DFT results

compound & space group & case & functional & net unpaired spin inside the atomic Voronoi polyhedron [electrons] & PAW-sphere s spin population of the atom [electrons] & spin-up minus spin-down p occupation in the atom's PAW sphere [electrons] & atomic d spin population ρd (PAW sphere) [electrons] \\
\hline
monoclinic hafnium dioxide & P2₁/c & Nb_Hf-La_Hf pair, charge +1, spin 1/2, about C1 symmetry, nucleus: Hf with 7 O at 2.02 to 2.50 Å, 2.5 Å from the atom with the most spin & HSE06 & -0.014 & -0.001 & -0.001 & -0.013 \\